{"formula": "a-SiO2 slab with 4.1 surface OH per nm²", "case": "reaction O-[C3H9Si]* + AlEt3 → O-AlEt2* + [C3H9Si]Et (AlEt3 = triethylaluminium) at a full inhibitor layer of (dimethylamino)trimethylsilane (bound by SiMe3(NMe2) + H* → SiC3H9* + C2H7N; 2.8 per nm²), 1.45 nm² cell", "xc": "optB88-vdW//r2SCAN+rVV10", "remark": "not checked against measurements; one patch of a glass that a learned potential made; the slab has a lower form", "transition-state energy relative to the separated reactants [eV]": 1.05, "energy barrier with respect to the adsorbed state [eV]": 1.92, "reaction energy from the separated reactants to the adsorbed products [eV]": -2.02, "overall reaction energy, separated reactants to separated products [eV]": -1.29}